Computed values

Q: What does r2SCAN meta-GGA give for Mg<sub>3</sub>PtGa in P2<sub>1</sub>/c, monoclinic?
A: The mean Mg Bader volume is 7.1 Å^3, the mean Pt Bader volume is 40.3 Å^3 and the mean Ga Bader volume is 32.5 Å^3.

Task: estimate the r2SCAN meta-GGA result for CaW<sub>2</sub>B<sub>6</sub> in Immm, orthorhombic.
Answer: mean Ca Bader volume 12.0 Å^3, mean W Bader volume 13.2 Å^3 and mean B Bader volume 9.2 Å^3

Task: estimate the r2SCAN meta-GGA result for Tm<sub>2</sub>NiAs<sub>2</sub> in P6<sub>3</sub>/mmc, hexagonal.
Answer: mean Tm Bader volume 15.2 Å^3, mean Ni Bader volume 14.8 Å^3 and mean As Bader volume 26.7 Å^3

Task: estimate the r2SCAN meta-GGA result for Mn<sub>2</sub>Au<sub>6</sub>Ga in P4<sub>2</sub>/mnm, tetragonal.
Answer: mean Mn Bader volume 10.9 Å^3, mean Au Bader volume 19.5 Å^3 and mean Ga Bader volume 12.1 Å^3